Simulation summary

According to r2SCAN on HSE06 geometries, Sc on Hf's site next to Si on Hf's site in monoclinic HfO2 in P21/c (charge 0, spin 1/2, about C1 symmetry, nucleus: Hf with 7 O at 2.02 to 2.33 Å, 3.54 Å from the atom with the most spin) (remark: a lower, rearranged state exists) has an integrated spin magnetization in the atom's Voronoi volume of -0.001 electrons.

At the DFT-HSE06 level, a Hg_Si center in 4H-SiC in P63mc (4H polytype, charge -1, spin 1/2, on the hexagonal site of Si, about C1 symmetry, nucleus: Si with 4 C at 1.84 to 1.90 Å, 1.84 Å from the atom with the most spin, mean of 2 alike) shows an integrated spin magnetization in the atom's Voronoi volume of 0.003 electrons, a l = 0 projected spin population in the atom's PAW sphere of -0.002 electrons, a net p-electron spin within the atom's projector augmented-wave sphere of -0.006 electrons and a Nd↑ − Nd↓ in the atom's PAW sphere of 0.007 electrons.

According to DFT-HSE06, the H_i–La_Zr complex in HfZrO4 in Pc (polar orthorhombic phase, Hf and Zr in alternate (001) planes, charge -1, spin 1/2, about C1 symmetry, nucleus: Hf with 7 O at 2.04 to 2.25 Å, 3.46 Å from the atom with the most spin) (remark: this charge is never the stable one) has an integrated spin magnetization in the atom's Voronoi volume of 0.009 electrons and a Nd↑ − Nd↓ in the atom's PAW sphere of 0.009 electrons.

According to r2SCAN on HSE06 geometries, the V_C–Be_C complex in cubic diamond (C) (charge -1, spin 1/2, about Cs symmetry, nucleus: C with 3 C at 1.51 to 1.53 Å, 2.69 Å from the atom with the most spin, mean of 2 alike) has an integrated spin magnetization in the atom's Voronoi volume of 0.148 electrons.

According to DFT-HSE06, the Sc_Ga–B_Ga complex in GaN (charge +1, spin 1/2, about Cs symmetry, nucleus: Sc with 4 N at 2.05 to 2.16 Å, part of the defect, 3.17 Å from the atom with the most spin) has an integrated spin magnetization in the atom's Voronoi volume of -0.001 electrons and a Nd↑ − Nd↓ in the atom's PAW sphere of -0.001 electrons.

According to r2SCAN on HSE06 geometries, a La_Hf center in hafnon (HfSiO4) (charge +1, spin 1, about C1 symmetry, nucleus: O with 1 Si at 1.66 Å and 2 Hf at 2.19 to 2.29 Å, 2.25 Å from the atom with the most spin) (remark: the defect's images may have set the spin's place) has an integrated spin magnetization in the atom's Voronoi volume of 0.332 electrons.

According to DD-PBE0 on HSE06 geometries, a Co_i center in Ge (at the measured lattice, charge +1, spin 1, about Td symmetry, nucleus: Ge with 4 Ge at 2.44 to 2.45 Å, 4.98 Å from the atom with the most spin, mean of 4 alike) has an integrated spin magnetization in the atom's Voronoi volume of -0.001 electrons.

According to PBEsol on HSE06 geometries, Ag on Si's site next to interstitial H in diamond cubic Si in Fd-3m (charge 0, spin 1, about C3v symmetry, nucleus: Si with 3 Si at 2.32 to 2.33 Å and 1 Ag at 2.44 Å, with the most spin, mean of 3 alike) (remark: not fully relaxed) has an integrated spin magnetization in the atom's Voronoi volume of 0.231 electrons.